DFT results

Compound & Space group & System & Functional & Remark & Surface energy σ [J m-2] \\
\hline
CaSc4Zn5 & P4/mmm & (110) slab, 9.5 Å thin film & DFT-PBEsol & - & 1.26 \\
MnFeSi2 & P21 & (100) surface, 8.9 Å film & DFT-PBEsol & - & 2.53 \\
Ba5Sr4Mg & P4/mmm & (110) slab, 6.1 Å thin film & hybrid DFT (HSE06) & doubtful: it includes the strain energy of another functional's geometry & 0.31 \\
La2AuZnSi2 & P-6m2 & (11-20) surface, 10.6 Å film & hybrid DFT (HSE06) & doubtful: it includes the strain energy of another functional's geometry & 1.27 \\
hexagonal Ni3In & - & (10-10) slab, 9.1 Å thin film & DFT (r2SCAN) & doubtful: it includes the strain energy of another functional's geometry & 1.38 \\
LaScNi2Ga2 & P-3m1 & (10-10) surface, 11.0 Å film & r2SCAN+rVV10 & - & 1.92 \\
MnFeSi & P-62m & (10-10) slab, 5.5 Å thin film & hybrid DFT (HSE06) & doubtful: it includes the strain energy of another functional's geometry & 1.89 \\
Co4Cu & R-3m & (10-11) slab, 6.4 Å thin film & DFT-PBEsol & - & 2.78 \\
Mg3IrCu & Cmcm & (100) surface, 8.9 Å film & MS-B86bl & doubtful: it includes the strain energy of another functional's geometry & 1.09 \\
CuIn3 & P21/m & (010) slab, 7.9 Å thin film & HSEsol & doubtful: it includes the strain energy of another functional's geometry & 0.75 \\
Y3FeAl3Sn2 & P-62m & (10-10) slab, 12.4 Å thin film & DFT-PBEsol & - & 1.21 \\
MgSc2Mn & P4/mmm & (110) slab, 6.7 Å thin film & MACE-MPA-0 (machine-learned potential) & - & 1.09 \\
Sc5Ru4In & P4/mmm & (110) slab, 6.8 Å thin film & PET-MAD-S 1.6 (machine-learned potential) & - & 1.96 \\
arsenopyrite-type FeAsTe & - & (010) slab, 6.0 Å thin film & SevenNet-l3i5 (machine-learned potential) & - & 0.86 \\
Fr2KAlCl6 & Fm-3m & (110) surface, 11.2 Å film & DFT (r2SCAN) & - & 0.24 \\
Hf2Ge & I4/mcm & (101) slab, 10.2 Å thin film & HSE03 & doubtful: it includes the strain energy of another functional's geometry & 2.14 \\
AlBN2 & Pc & (010) surface, 16.9 Å film & r2SCAN+rVV10 & doubtful: it includes the strain energy of another functional's geometry & 2.66 \\
K2NaSbO4 & I-4 & (100) surface, 15.3 Å film & DFT-PBEsol & - & 0.31 \\
Pt3Cu & R-3m & (11-20) slab, 4.1 Å thin film & DFT (r2SCAN) & - & 2.21 \\
L21 YAg2In & - & (110) slab, 4.9 Å thin film & hybrid DFT (HSE06) & doubtful: it includes the strain energy of another functional's geometry & 0.97 \\
AgBi2F8 & C2/m & (110) slab, 3.5 Å thin film & hybrid DFT (HSE06) & doubtful: it includes the strain energy of another functional's geometry & 0.15 \\
SmCoSb2 & P4/nmm & (100) slab, 6.4 Å thin film & DFT-PBEsol & - & 0.96 \\
Mn2CrGeN & I4/mcm & (100) slab, 7.8 Å thin film & DFT (r2SCAN) & doubtful & 1.13 \\
In2GaAs2Sb & P-3m1 & (10-10) slab, 3.4 Å thin film & PET-OMat-S (machine-learned potential) & - & 0.51 \\
SrCa4S5 & C2/m & (100) slab, 11.6 Å thin film & DFT (LDA) & doubtful: it includes the strain energy of another functional's geometry & 1.32 \\
MgPtAs & F-43m & (110) surface, 6.4 Å film & hybrid DFT (HSE06) & doubtful: it includes the strain energy of another functional's geometry & 1.00 \\
monoclinic AlNbO4 & - & (110) slab, 10.7 Å thin film & SCAN & doubtful: it includes the strain energy of another functional's geometry & 0.99 \\
CaZrIr2 & P4/mmm & (110) slab, 6.8 Å thin film & DFT-PBEsol & - & 1.71 \\
SrScSb & P4/nmm & (100) slab, 6.8 Å thin film & r2SCAN+SOC & doubtful: it includes the strain energy of another functional's geometry & 0.81 \\
AuAg4Sn & Amm2 & (110) surface, 7.7 Å film & BEEF-vdW & doubtful: it includes the strain energy of another functional's geometry & 0.59 \\
AgAlSe2 & P42/m & (101) slab, 17.2 Å thin film & vdW-DF3-opt2 & doubtful: it includes the strain energy of another functional's geometry & 0.40 \\
TaIr2 & I41/amd & (101) slab, 7.7 Å thin film & vdW-DF-cx & doubtful: it includes the strain energy of another functional's geometry & 3.82 \\